Computed values

At the EAM (force field) level, TiCoPtAl (F-43m) shows a lowest optical phonon frequency at Γ (imaginary shown as negative) of 128.3 cm-1.